Computed values

Calculations on Cu6InSn in P-6m2 with MACE-MPA-0 (machine-learned potential) yield an average volume per atom of 14 Å³/atom.
With HSE06, we obtain for ordered Mg0.8Zn0.2Se in No. 119 an average volume per atom of 26 Å³/atom.